Computed values

formula & space group & method & magnetic moment [Bohr magnetons per atom] \\
\hline
Co₂NiAgAl₄ & Pmmm & GGA-PBE & 0.14 \\